CoCuHfNi (Pmmm) was studied in r²SCAN, where its mean atoms-in-molecules (AIM) charge on Hf equals 1.54 e, its mean atoms-in-molecules (AIM) charge on Co equals -0.59 e, its mean atoms-in-molecules (AIM) charge on Ni equals -0.58 e and its mean atoms-in-molecules (AIM) charge on Cu equals -0.37 e.
InMg₂Pt (P4/mmm) was studied in r²SCAN, where its mean atoms-in-molecules (AIM) charge on Mg equals 1.58 e, its mean atoms-in-molecules (AIM) charge on Pt equals -2.16 e and its mean atoms-in-molecules (AIM) charge on In equals -0.99 e.
O₈Te₃Yb (P-1) was studied in r²SCAN, where its mean atoms-in-molecules (AIM) charge on Yb equals 2.03 e, its mean atoms-in-molecules (AIM) charge on Te equals 2.65 e and its mean atoms-in-molecules (AIM) charge on O equals -1.25 e.
F₈HK₃Sn (C2/c) was studied in r²SCAN, where its mean atoms-in-molecules (AIM) charge on K equals 0.91 e, its mean atoms-in-molecules (AIM) charge on Sn equals 2.82 e, its mean atoms-in-molecules (AIM) charge on H equals 0.73 e and its mean atoms-in-molecules (AIM) charge on F equals -0.79 e.
Within r²SCAN, CaGeRa (P4/nmm) is found to have a mean atoms-in-molecules (AIM) charge on Ra of 1.14 e, a mean atoms-in-molecules (AIM) charge on Ca of 1.29 e and a mean atoms-in-molecules (AIM) charge on Ge of -2.43 e.
Within r²SCAN, GeIrSr (P2₁3) is found to have a mean atoms-in-molecules (AIM) charge on Sr of 1.41 e, a mean atoms-in-molecules (AIM) charge on Ir of -1.40 e and a mean atoms-in-molecules (AIM) charge on Ge of -0.01 e.
Within r²SCAN, MgZn2-type Mn₂Th is found to have a mean atoms-in-molecules (AIM) charge on Th of 0.84 e and a mean atoms-in-molecules (AIM) charge on Mn of -0.42 e.
Ga2Cr4O9 (P-3c1) was studied in r2SCAN+U, where its mean atoms-in-molecules (AIM) charge on Ga equals 2.00 e, its mean atoms-in-molecules (AIM) charge on Cr equals 1.87 e and its mean atoms-in-molecules (AIM) charge on O equals -1.28 e.